Q: What does DFT-r2SCAN give for Al4Pt4Ce (I4/m)?
A: The D_calc is 9.89 g/cm³, the energy above the lowest-energy combination of other phases is 128 meV atom⁻¹, the cohesive energy Ec is 5.57 eV per atom and the DOS(EF) is 0.37 per eV per atom.

Q: What does DFT-r2SCAN give for Al3BeZr2 (P6_3/mmc)?
A: The D_calc is 4.54 g/cm³, the energy above the lowest-energy combination of other phases is 34 meV atom⁻¹, the cohesive energy Ec is 4.82 eV per atom and the DOS(EF) is 0.47 per eV per atom.

Q: What does r2SCAN+U give for TiWBr6 (P42/m)?
A: The D_calc is 4.37 g/cm³ and the energy above the lowest-energy combination of other phases is 35 meV atom⁻¹.

Q: What does r2SCAN+rVV10 give for Al2BaPo4 (P4/nbm)?
A: The D_calc is 6.50 g/cm³, the energy above the lowest-energy combination of other phases is -57 meV atom⁻¹ and the cohesive energy Ec is 3.57 eV per atom.

Q: What does r2SCAN+rVV10 give for Mo2BaK2O8 (R-3m)?
A: The D_calc is 4.11 g/cm³, the energy above the lowest-energy combination of other phases is -7 meV atom⁻¹ and the cohesive energy Ec is 5.52 eV per atom.

Q: What does r2SCAN+rVV10 give for ThRaBr6 (Pc)?
A: The D_calc is 4.92 g/cm³ and the cohesive energy Ec is 4.23 eV per atom.

Task: estimate the DFT-r2SCAN result for OsTaSi (F-43m).
Answer: D_calc 12.71 g/cm³, energy above the lowest-energy combination of other phases 310 meV atom⁻¹, cohesive energy Ec 7.21 eV per atom and DOS(EF) 1.16 per eV per atom

Q: What does DFT-r2SCAN give for YNi4Sn (F-43m)?
A: The D_calc is 8.58 g/cm³, the energy above the lowest-energy combination of other phases is 49 meV atom⁻¹, the cohesive energy Ec is 4.66 eV per atom and the DOS(EF) is 0.82 per eV per atom.